Task: estimate the r2SCAN meta-GGA result for Cs2Mo3O12Te [P63].
Answer: Pugh's ratio B/G 2.06, longitudinal elastic wave velocity (v_l) 3.99 km s⁻¹, transverse elastic wave velocity v_t 2.17 km s⁻¹, mean sound velocity v_m 2.42 km s⁻¹, Debye characteristic temperature 284 K and minimum lattice contribution to the thermal conductivity 0.72 W/m-K

Q: What does r2SCAN+U give for In2O3Ti [Pnma]?
A: The Pugh's ratio B/G is 1.91, the longitudinal elastic wave velocity (v_l) is 3.43 km s⁻¹, the transverse elastic wave velocity v_t is 1.90 km s⁻¹, the mean sound velocity v_m is 2.12 km s⁻¹, the Debye characteristic temperature is 241 K and the minimum lattice contribution to the thermal conductivity is 0.59 W/m-K.

Task: estimate the r2SCAN+rVV10 result for Ga2Se2Te [Cc].
Answer: Pugh's ratio B/G 1.51, longitudinal elastic wave velocity (v_l) 3.51 km s⁻¹, transverse elastic wave velocity v_t 2.08 km s⁻¹, mean sound velocity v_m 2.30 km s⁻¹, Debye characteristic temperature 229 K and minimum lattice contribution to the thermal conductivity 0.47 W/m-K

Task: estimate the r2SCAN meta-GGA result for CuMg4Sr [Pmma] (remark: metallic, and in good metals electrons carry most of the heat).
Answer: Pugh's ratio B/G 1.60, longitudinal elastic wave velocity (v_l) 4.84 km s⁻¹, transverse elastic wave velocity v_t 2.82 km s⁻¹, mean sound velocity v_m 3.13 km s⁻¹, Debye characteristic temperature 320 K and minimum lattice contribution to the thermal conductivity 0.69 W/m-K